Q: What does optB88-vdW//rev-vdW-DF2 give for the reaction Ta(HN(CH3)2)(N(CH3)2)3(NH)* → Ta(N(CH3)2)3(NH)* + HN(CH3)2* on N-terminated ε-TaN(10-11) (remark: this method puts whole depositions too far uphill)?
A: The reaction energy relative to isolated adsorbed species, without coadsorbate interactions is -2.27 eV.

Q: What does rev-vdW-DF2 give for the bond scission of adsorbed AlH₃Br that gives AlH₂Br* and H* on molybdenum (110) (remark: this method puts whole depositions too far uphill; a bond is so stretched that an adsorbate may be little more than its pieces)?
A: The reaction energy relative to isolated adsorbed species, without coadsorbate interactions is -0.13 eV.

Task: estimate the optB88-vdW//rev-vdW-DF2 result for the dissociation of Mo((CH₃)₃CNH)(NH₃)* into Mo(NH₃)* and (CH₃)₃CNH* on Mo/N-terminated β-Mo₂N(001) (remark: this method puts whole depositions too far uphill).
Answer: reaction energy relative to isolated adsorbed species, without coadsorbate interactions 0.34 eV

Task: estimate the optB88-vdW//rev-vdW-DF2 result for TiNCl* → TiCl* + N* on TiN(100) (N/Ti-terminated) (remark: this method puts whole depositions too far uphill).
Answer: reaction energy relative to isolated adsorbed species, without coadsorbate interactions 3.04 eV

Q: What does optB88-vdW//rev-vdW-DF2 give for the bond scission of adsorbed Ir(CH₂CHCH₂)₃ that gives Ir(CH₂CHCH₂)₂(CH₂CHCH)* and H* on iridium (211) (remark: this method puts whole depositions too far uphill)?
A: The reaction energy relative to isolated adsorbed species, without coadsorbate interactions is -0.76 eV.

Task: estimate the optB88-vdW//rev-vdW-DF2 result for the reaction Ti(CH3)Cp2* → Ti(CH3)(Cp)* + (Cp)* on Si-terminated C54-TiSi2(111) (remark: this method puts whole depositions too far uphill; the surface itself rearranges).
Answer: reaction energy relative to isolated adsorbed species, without coadsorbate interactions 0.22 eV

Q: What does HSE06-D3(BJ)//r2SCAN+rVV10 give for the reaction O-H* + CoCp2 → O-Co(C5H5)* + CpH (CoCp2 = bis(cyclopentadienyl)cobalt) at a full inhibitor layer of bis(dimethylamino)dimethylsilane (bound by SiMe2(NMe2)2 + H* → SiC4H12N* + C2H7N; 2.1 per nm²), less one molecule per cell, on amorphous SiO₂ with 4.1 OH/nm² (1.45 nm² of surface per supercell) (remark: not checked against measurements; one patch of a glass that a learned potential made; the reference layer relaxed to a lower form; the slab has a lower form)?
A: The energy of the adsorbed products relative to the separated reactants is -0.33 eV and the reaction energy to the fully separated products, referenced to the separated reactants is 0.46 eV.

Q: What does ωB97M-V//r2SCAN+rVV10 give for the reaction [CH3O3S]* + HfCp(NMe2)3 → NMe2* + [CH3O3S]Hf(C5H5)(NMe2)2* (HfCp(NMe2)3 = (cyclopentadienyl)tris(dimethylamido)hafnium) at a full inhibitor layer of methanesulfonic acid (bound by MeSO3H + OH* → CH3SO3* + H2O; 4.2 per nm²), less one molecule per cell, on amorphous HfO₂ with 6.7 OH/nm² (1.19 nm² of surface per supercell) (remark: not checked against measurements; one patch of a glass that a learned potential made; the reference layer relaxed to a lower form)?
A: The energy of the adsorbed products relative to the separated reactants is -0.73 eV.

Q: What does HSE06-D3(BJ)//r2SCAN+rVV10 give for the etch step (*Si)(*SiH)2SiF + F2(g) → (*SiH)2SiF2 + *SiF (F2 breaking the Si-Si back bond) on Si(110), with one H on each top Si atom (1.25 nm² cell) (remark: not checked against measurements)?
A: The energy change on forming the product from the separated reactants is -7.32 eV.

Task: estimate the RPBE//rev-vdW-DF2 result for the reaction SiN(C(CH3)(NCH3))(CH3)* → Me-amd* + Si* on Co/Si-terminated CoSi(100) (Me-amd: N,N'-dimethylacetamidinate) (remark: not checked against measurements).
Answer: reaction energy relative to isolated adsorbed species, without coadsorbate interactions -0.81 eV

Task: estimate the RPBE//r2SCAN+rVV10 result for the reaction Ge (second layer) + Si (top layer) → Ge (top layer) + Si (second layer) (direct exchange between the top two layers; the two bonded atoms swap places directly, with no adatom or vacancy to help) on biaxially strained Cl-covered Si(001)-(2×1), ε = +3.0% (slab model with a 2.51 nm² lateral cell) (remark: not checked against measurements).
Answer: energy change of the reaction 0.29 eV

Q: What does HSE06-D3(BJ)//r2SCAN+rVV10 give for the reaction Ru(EtCp)(NC4H4) → RuC11H13N(H)* (in which the surface's O-H bond parts, with what it took from the surface in brackets; Ru(EtCp)(NC4H4) = (ethylcyclopentadienyl)(pyrrolyl)ruthenium) on amorphous TiO₂ with 4.1 OH/nm² (1.46 nm² of surface per supercell) (remark: not checked against measurements; one patch of a glass that a learned potential made)?
A: The energy of the adsorbed products relative to the separated reactants is -1.98 eV.

Task: estimate the RPBE//rev-vdW-DF2 result for CH₃O* → HCHO* + H* on the Si-terminated tetragonal MoSi₂(112) surface (remark: not checked against measurements).
Answer: reaction energy relative to isolated adsorbed species, without coadsorbate interactions 0.50 eV

Q: What does rev-vdW-DF2 give for the reaction Ti(N(CH3)2)4* → Ti(N(CH3)2)3* + N(CH3)2* on Si-terminated TiSi(210) (axes b < c < a) (remark: this method puts whole depositions too far uphill)?
A: The reaction energy relative to isolated adsorbed species, without coadsorbate interactions is -0.96 eV.

Q: What does optB88-vdW//r2SCAN+rVV10 give for the reaction O-H* + Ru(C6H6)(chd) → O-Ru(C6H6)(chd·H)* (Ru(C6H6)(chd) = (benzene)(1,3-cyclohexadiene)ruthenium) on native copper oxide modeled as Cu₂O(100) with 5.6 bridging OH nm⁻² (1.43 nm² of surface per supercell) (remark: not checked against measurements)?
A: The energy of the adsorbed products relative to the separated reactants is -0.27 eV.

Task: estimate the RPBE//r2SCAN+rVV10 result for the reaction BH2* → BH* + H* (decomposition of an adsorbed fragment; the group's H moves to a surface Ge atom that is bonded to its site, and its B atom bonds to a surface Ge atom that is bonded to its site) at neighbouring atoms of two dimers in one row (Ge-BH2 and Ge-H) on otherwise clean germanium (001)-(2×1) surface (slab model with a 2.56 nm² lateral cell) (remark: not checked against measurements; other bonds change too; the surface rearranged as it relaxed).
Answer: energy change of the reaction 0.39 eV

Q: What does r2SCAN+rVV10 give for the reaction O-[C3H9Si]* + MoCl5 → O-MoCl4* + [C3H9Si]Cl at a full inhibitor layer of (dimethylamino)trimethylsilane (bound by SiMe3(NMe2) + H* → SiC3H9* + C2H7N; 2.0 per nm²) on OH/NH-covered β-Si₃N₄(0001), with 6.0 OH nm⁻² and 6.0 NH nm⁻² (1.50 nm² of surface per supercell) (remark: not checked against measurements; the slab has a lower form)?
A: The energy of the adsorbed products relative to the separated reactants is -0.07 eV.

Task: estimate the rev-vdW-DF2 result for the reaction Ru(Me-amd)(CO)2* → Ru(CO)2* + Me-amd* on Ru/Si-terminated CsCl-type RuSi(110) (Me-amd: N,N'-dimethylacetamidinate) (remark: this method puts whole depositions too far uphill).
Answer: reaction energy relative to isolated adsorbed species, without coadsorbate interactions 0.17 eV

Task: estimate the RPBE//rev-vdW-DF2 result for the surface step CH₂* + O* → CH* + OH* on the (0001) face of ruthenium (remark: not checked against measurements).
Answer: reaction energy relative to isolated adsorbed species, without coadsorbate interactions 0.12 eV

Task: estimate the ωB97M-V//r2SCAN+rVV10 result for the reaction O-H* + Hf(NMe2)4 → O-Hf(NMe2)3* + HNMe2 (Hf(NMe2)4 = tetrakis(dimethylamido)hafnium) at a full inhibitor layer of butanal (bound by butanal + H* → C4H9O*; 3.0 per nm²), less one molecule per cell, on m-ZrO₂(1̄11) hydroxylated with 4.5 bridging OH nm⁻² (1.33 nm² of surface per supercell) (remark: not checked against measurements).
Answer: energy of the adsorbed products relative to the separated reactants -2.44 eV

Task: estimate the r2SCAN+rVV10//rev-vdW-DF2 result for the SiH₂* → SiH* + H* step on the Si-terminated IrSi(011) slab (axes b < a < c) (remark: not checked against measurements).
Answer: reaction energy relative to isolated adsorbed species, without coadsorbate interactions -0.03 eV

Q: What does rev-vdW-DF2 give for the surface step CH₃CHC(O)CHCHC* + O* → CH₂CHC(O)CHCHC* + OH* on the (211) face of rhodium (remark: not checked against measurements)?
A: The reaction energy relative to isolated adsorbed species, without coadsorbate interactions is -0.50 eV.

Task: estimate the r2SCAN+rVV10 result for the reaction Hf(OiPr)4 → C12H27HfO4* + H* (by C-H scission; Hf(OiPr)4 = tetraisopropoxohafnium) at a full inhibitor layer of butanethiol (bound by BuSH → C4H9* + S* + ½ H2; 2.7 per nm²), less one molecule per cell, on clean tungsten (110) surface (1.48 nm² of surface per supercell) (remark: not checked against measurements; no path to this product was searched; the inhibitors move aside, over an unknown barrier).
Answer: energy of the adsorbed products relative to the separated reactants -2.43 eV

Task: estimate the rev-vdW-DF2 on r2SCAN+rVV10 geometries result for the reaction Si-N + H2 → Si-H + H-N of one molecule with one Si-N bond in Si₄₄N₆₂H₂₆ model of a-SiN:H with 20% hydrogen content (bond selected as typical, Si–N distance 1.71 Å, first shell of 4 N for the attacked Si and 3 Si for the leaving N, Si–N–Si angles involving the bond 117°, 126°) (remark: the same calculation in r2SCAN+rVV10 missed its lab check on reaction energies; the glass is a bond-switching model; the attacked bond doesn't fully break).
Answer: ΔE_rxn (vs. free molecule + empty glass, negative = favourable) 1.97 eV

Task: estimate the RPBE//rev-vdW-DF2 result for the reaction iPr-amd* + H2O2* → HiPr-amd* + OOH* on Cu(111) (HiPr-amd: N,N'-diisopropylacetamidine, iPr-amd: N,N'-diisopropylacetamidinate) (remark: not checked against measurements).
Answer: reaction energy relative to isolated adsorbed species, without coadsorbate interactions -0.31 eV

Task: estimate the optB88-vdW//rev-vdW-DF2 result for the reaction cyclo[CH(SiH₃)CHCHCHCH]* → (Cp)* + SiH₃* on Si-terminated Mo₃Si(110) (remark: not checked against measurements).
Answer: reaction energy relative to isolated adsorbed species, without coadsorbate interactions 0.04 eV

Q: What does RPBE//rev-vdW-DF2 give for the reaction SiF2N(CH3)2* → SiFN(CH3)2* + F* on Ni/Si-terminated NiSi(111) (remark: not checked against measurements; the surface itself rearranges)?
A: The reaction energy relative to isolated adsorbed species, without coadsorbate interactions is -0.12 eV.

Q: What does optB88-vdW//rev-vdW-DF2 give for HCO* → CH* + O* on the Si-terminated tetragonal WSi₂(112) surface (remark: not checked against measurements; the surface itself rearranges)?
A: The reaction energy relative to isolated adsorbed species, without coadsorbate interactions is -1.43 eV.

Q: What does PBE0-D3(BJ) on r2SCAN+rVV10 geometries give for the reaction B-O + NH3 → B-NH2 + H-O of one molecule with one B-O bond in borophosphosilicate glass with a 3:2:14 molar ratio of boron to phosphorus to silicon (model composition Si₂₈B₆P₄O₇₅) (single site picked for low TS energy, d(B–O) = 1.38 Å, attacked B coordination 3 O, leaving O coordination 1 B + 1 P, ∠B–O–P = 140°) (remark: the same calculation in r2SCAN+rVV10 missed its lab check on reaction energies; the glass is a bond-switching model; other bonds change too)?
A: The ΔE_rxn (vs. free molecule + empty glass, negative = favourable) is -0.08 eV.

Q: What does RPBE//r2SCAN+rVV10 give for the etch step *NbCl3 + *Cl → NbCl4(g) (the Nb is an adatom, and takes Cl from the terrace) on Nb(110) + 4.9 Cl nm⁻² (terrace) (periodic surface cell, 1.23 nm² in area) (remark: not checked against measurements; the open-shell product is less sure)?
A: The overall reaction energy to the desorbed products is 2.37 eV, the product desorption energy is 1.94 eV and the desorption energy of the gas-phase product from its most stable adsorbed configuration found is 2.42 eV.

Q: What does rev-vdW-DF2//r2SCAN+rVV10 give for the reaction Ru(EtCp)2 → C14H17Ru* + H* (by C-H scission; Ru(EtCp)2 = bis(ethylcyclopentadienyl)ruthenium) at a full inhibitor layer of acetic acid (bound by AcOH → C2H3O2* + ½ H2; 6.8 per nm²) on clean cobalt (0001) surface (1.47 nm² of surface per supercell) (remark: not checked against measurements; the inhibitors move aside, over an unknown barrier)?
A: The energy of the adsorbed products relative to the separated reactants is 1.27 eV.

Q: What does optB88-vdW//rev-vdW-DF2 give for H₂* + Br* → HBr* + H* on Al₃Ta (110), Al-terminated surface (remark: not checked against measurements)?
A: The reaction energy relative to isolated adsorbed species, without coadsorbate interactions is 1.59 eV.